[BEEF-vdW] Co2 Ir1 Mo1 in Ama2: magnetic moment = 0.3 μB/atom
[N12-SX] Ge1 Ir2 Nb1 Si1 Ti1 in P3m1, 1 + 1 superlattice: computed E_gap = 0.0 eV
[GGA-PBEsol] Ag2 Bi2 S3 Se3 Sr2 in Pm, 1 + 1 superlattice: me* = 0.28 m0
[r²SCAN] Al4 Cd1 Mg1 Y6 in P4/mmm, 1 + 1 superlattice: DOS near EF (about ±0.4 eV) = 0.512 states/eV per atom
[MS0] Al1 Co2 Ga1 Ni2 Ti2 in P-4m2: DOS near EF (about ±0.4 eV) = 0.858 states/eV per atom
[MACE-MPA-0 (machine-learned potential)] B1 Pd2 in Pnnm: GH = 51.95 GPa, Young's modulus E in the Hill approximation = 142.5 GPa, ν_VRH = 0.372, isotropic aggregate VP = 5.194 km/s, transverse sound velocity vt of the polycrystalline aggregate = 2.345 km/s, Debye temperature from elastic constants = 333.9 K
[vdW-DF2] SrMg2CuIn in I4mm (remark: doubtful: it includes the strain energy of another functional's geometry): formation energy = -0.2 eV/atom
[GGA-PBEsol] Au2 Ca1 Sr1 Zn2 in P21/c, 2 + 2 superlattice: atomic volume = 22 Å³/atom